Computed values

| compound | symmetry | case | method | computed smallest direct gap [eV] |
|---|---|---|---|---|
| InGa2AlAs4 | Cm | - | LDA | 0.365 |
| Y2GeSiO7 | Cm, monoclinic | uniaxially strained by +3% along [001] | LDA | 4.340 |